Calculated properties

We ran GGA-PBEsol on Cl4K2O2Ru [I4/mmm, no. 139] (remark: without LO-TO splitting) and found that its maximum zone-center phonon frequency (no LO-TO splitting) is 894 1/cm.
We ran r²SCAN on CuLaSi [P6_3/mmc, no. 194] (uniaxial strain ε = -4.5% along [11-20]) (remark: without LO-TO splitting) and found that its maximum zone-center phonon frequency (no LO-TO splitting) is 308 1/cm.
When MoZn8 [I4/mmm] is calculated with PET-OMat-S (machine-learned potential) (remark: without LO-TO splitting), the maximum zone-center phonon frequency (no LO-TO splitting) is 192 1/cm.
We ran GGA-PBEsol on Ge4Hf3TiZr4 [I-42m, no. 121] (constrained to the Zr4TiNb3Ge4 lattice) (remark: without LO-TO splitting) and found that its maximum zone-center phonon frequency (no LO-TO splitting) is 293 1/cm.
When K2CuI [Cmcm] is calculated with DFT-LDA (remark: without LO-TO splitting), the maximum zone-center phonon frequency (no LO-TO splitting) is 237 1/cm.
We ran HSE on HgSeTe4Zn4 [Cm, no. 8] ((001) in-plane biaxial strain of +1.5%, no out-of-plane cell relaxation) (remark: without LO-TO splitting) and found that its maximum zone-center phonon frequency (no LO-TO splitting) is 196 1/cm.
We ran GGA-PBEsol on Al4InN2P3 [R3m, no. 160] (remark: without LO-TO splitting) and found that its maximum zone-center phonon frequency (no LO-TO splitting) is 669 1/cm.
We ran PET-OMat-S (machine-learned potential) on BeCdHgSe3 [P3m1, no. 156] (remark: without LO-TO splitting) and found that its maximum zone-center phonon frequency (no LO-TO splitting) is 508 1/cm.
We ran PET-OMat-S (machine-learned potential) on Cu2HgSe2Te2Zr [Fmm2, no. 42] (ε_biax = -1% in the (100) plane) (remark: without LO-TO splitting) and found that its maximum zone-center phonon frequency (no LO-TO splitting) is 252 1/cm.
We ran EAM (force field) on Al4CoPt3 [R3, no. 146] (at a pressure of 6 GPa) (remark: without LO-TO splitting) and found that its maximum zone-center phonon frequency (no LO-TO splitting) is 340 1/cm.
We ran r²SCAN on Au3Cs3I3KRb2 [Cm, no. 8] (remark: without LO-TO splitting) and found that its maximum zone-center phonon frequency (no LO-TO splitting) is 97 1/cm.
When GaPt2Sc [P6_3/mmc, no. 194] is calculated with HSE (remark: without LO-TO splitting), the maximum zone-center phonon frequency (no LO-TO splitting) is 218 1/cm.